First-principles data

With GGA-PBE, we obtain for ScGa3C3 (P63/mmc) a length of lattice vector a of 3.391 Å and a c lattice constant of 17.33 Å.

Calculations on Vac(Hf)⁰ in HZO (HfZrO₄) (Cmmm, #65) (supercell size: 24 atoms) with GGA-PBE (remark: doubtful) yield a theoretical maximum gap around the Fermi energy of 3.409 eV.

With PET-OMAD-S (machine-learned potential), we obtain for Ga2NP (P3m1) an E_form of -0.25 eV per atom.

With PBE0+D3(BJ)-ATM, we obtain for NbVO₅ (Cm, #8) a theoretical minimum direct band gap of 4.324 eV.